Calculated properties

We ran DD-PBE0 on HSE06 geometries on a Li–Al defect pair (Li_Ga–Al_Ga) in beta-gallium oxide (C2/m, No. 12) (charge +1, spin 3/2, on the Ga site with 4 O at a mean 1.84 Å and the Ga site with 6 O at a mean 2.00 Å, about C1 symmetry, nucleus: O with 3 Ga at 1.85 to 2.00 Å, 4.98 Å from the atom with the most spin) (remark: the ground state is unsure) and found that its isotropic ¹⁷O hyperfine coupling a is -12.2 MHz, its axial ¹⁷O hyperfine coupling b (A∥ = a + 2b) is -7.95 MHz, its quadrupole coupling eQVzz/h of ¹⁷O is 3.29 MHz and its net spin on the atom (in its Voronoi cell) is 0.134 electrons. When NH2NH on the (0001) face of ruthenium precovered by 1,3-cyclohexadiene at 1.3 per nm² (1.59 nm² cell, chd: 1,3-cyclohexadiene) is calculated with r²SCAN+rVV10//rev-vdW-DF2 (remark: the same calculation in rev-vdW-DF2 missed its lab check on clean surfaces; the search may have missed a lower arrangement of the layer), the formation energy (against NH3(g) and H2(g)) is 0.32 eV. When the reaction CHCHCHCHCCH* → CHCHCHCH* + CHC* on Hf/N-terminated HfN(100) is calculated with RPBE//rev-vdW-DF2 (remark: not checked against measurements), the reaction energy (each species adsorbed separately) is 0.53 eV. We ran ωB97X-D3(BJ) on gaseous SiH(CH3)(OCH3)2 and found that its dipole moment is 0.99 D. When off-center Cl on Al's site in Al6Re intermetallic (Cmcm, No. 63) (the 8f Al site) is calculated with RPBE (remark: not checked against measurements; a lower pair with a displaced host atom isn't counted; only metastable, as the same atoms are lower as a pair), the formation energy relative to that of Cl's most stable site (extreme Al-rich limit, where a native defect costs no energy) is 1.22 eV, the formation energy relative to that of Cl's most stable site (extreme Re-rich limit, where a native defect costs no energy) is 0.00 eV and the formation energy relative to that of Cl's most stable site (chemical potentials midway between their two extremes) is 0.21 eV. We ran HSE06 on r²SCAN+rVV10 geometries on Pca2₁ HfO2 with 6.25% Ho on cation sites, compensated by vacancies on 1.56% of O sites (stress-free, one quasi-random Hf30Ho2O63 cell, uniform polarization reversal with the polar and spacer layers swapping roles) (remark: another path to the same state is lower; 4f levels left out) and found that its calculated band gap (at the transition state) is 5.1 eV. When a Ta–Sn defect pair (Ta_Hf–Sn_Hf) in monoclinic hafnium oxide (net spin 1 μB at charge -2 and 2 μB at charge -3) is calculated with HISS (remark: the pair isn't bound at some charges), the mass-weighted displacement ΔQ between the charge states (-2/-3) is 1.61 amu^½ Å and the largest displacement of an atom between the charge states (-2/-3) is 0.09 Å. We ran r²SCAN+rVV10 on the etch step (*GeCl)(*Si)2SiCl + H(g) → Si-H-Si, with the radical bridging the two atoms whose bond has parted (H• breaking the Si-Si back bond) on Si0.5Ge0.5(100)-2×1 capped with one Cl per dimer atom (at a site where one Si atom starts bonded to Cl at 2.05, Si at 2.35, Si at 2.36, Ge at 2.47 Å, 1.22 nm² cell) (remark: not checked against measurements; one random arrangement of the alloy) and found that its adsorption energy before reaction (negative if bound) is -0.07 eV. When a Si vacancy near the Si4O5N2/Si(001) interface (1.0 Å into the Si from interface 1, at a site bonded to 1 O + 3 Si) is calculated with r2SCAN (remark: one site in one model; one charge is only metastable; a nearby site is lower; a lower state of another sort isn't counted; not converged with the cell's size; the same calculation in HSE06 missed its lab check), the transition level above valence band of Si (-1/-2) is 1.18 eV. When Be on Al's site next to Te on As's site in zinc-blende AlAs (F-43m) (charge 0, atom: Be with 3 As at 2.27 Å and 1 Te at 2.54 Å, part of the defect) is calculated with r²SCAN ΔSCF (remark: such values missed their lab check, which had only other elements; one k-point can split like atoms by about 0.3 eV; less sure, as charge may have moved towards the hole), the core-level Be 1s binding-energy shift (relative to Be on Al's site at charge -1) is 0.57 eV. When the aqueous cleavage of the Si-N bond of Si(NH2)3-N(SiH3)2 (a cluster model of silicon nitride) by water (helped by acetic acid) (3 further explicit waters, etchant at 1 mol/L, associative path) is calculated with r²SCAN-D4/SMD//B3LYP-D4 (remark: this method missed its lab check), the Gibbs energy of the product complex relative to the separated reactants (25 °C) is -94.3 kJ/mol. When a Zn atom (bonded to 3 O; to 4 O without the defect; 1.83 Å from the defect) at an O vacancy (charge 0; the missing O was bonded to 2 In and 2 Zn; nearest metals Zn at 1.8 Å, In at 1.9 Å, Zn at 2.1 Å, In at 2.4 Å and Ga at 3.4 Å) in non-crystalline In–Ga–Zn oxide with [In]:[Ga]:[Zn] = 4:2:3 is calculated with LAK on r²SCAN geometries (remark: such values missed their lab check; a learned potential made the glass), the quadrupole coupling C_Q of ⁶⁷Zn is -14.2 MHz. We ran LAK on r²SCAN geometries on a Ga atom (bonded to 4 O; to 5 O without the defect; 2.38 Å from the defect) at an O vacancy (charge 0; the missing O was bonded to 2 Ga and 1 Zn; nearest metals Zn at 1.5 Å, Ga at 1.9 Å, Ga at 2.4 Å, Ga at 2.9 Å and Zn at 3.2 Å) in a-GaZnO (Ga:Zn = 1:2) (remark: such values missed their lab check; a learned potential made the glass; includes a lasting rearrangement of the glass) and found that its quadrupole coupling C_Q of ⁷¹Ga is 30.7 MHz. We ran HSE06 on an O vacancy with added N near the interface of amorphous Al2O3 on amorphous InGa3Zn2O8 (5.2 Å into the amorphous Al2O3 from interface 1) (remark: one site in one model; includes a wider rearrangement of the stack; this method missed its lab check) and found that its transition level above valence band of amorphous InGa3Zn2O8 (+3/+1) is 1.77 eV and its transition level above valence band of amorphous InGa3Zn2O8 (+2/0) is 1.73 eV. We ran RPBE on rescaled r²SCAN geometries on a free-standing 1.06 nm thick (110) film of purple plague (Fm-3m, No. 225) (5 atomic layers) (remark: not checked against measurements) and found that its excess energy over the bulk crystal (0 K) is 0.225 eV/atom and its excess energy per nominal surface area (0 K) is 1.03 J/m². We ran ωB97M-V/C-PCM//B3LYP-D4 on the cleavage of the Si–Si bond in the Si cluster model Si(OH)3-SiH(SiH3)2 by HF in water (3 further explicit waters, etchant at 1 mol/L, associative path) (remark: this method missed its lab check) and found that its Gibbs energy of the reactant complex relative to the separated reactants (25 °C) is 24.5 kJ/mol, its Gibbs energy of the first transition state relative to the separated reactants (Si-F forms, 25 °C) is 61.6 kJ/mol, its Gibbs energy of the first intermediate relative to the separated reactants (adduct, 25 °C) is 39.0 kJ/mol, its Gibbs energy of the second transition state relative to the separated reactants (Si-Si breaks, 25 °C) is 72.1 kJ/mol, its Gibbs energy of the second intermediate relative to the separated reactants (with the bond broken and a new group on the center, 25 °C) is 50.2 kJ/mol and its Gibbs energy of the product complex relative to the separated reactants (25 °C) is -102.6 kJ/mol.